DFT results

Task: estimate the r2SCAN+D3(BJ) result for HfSnS4 (space group C2/m).
Answer: average distance from Hf to its 6 nearest neighbors 2.550 angstrom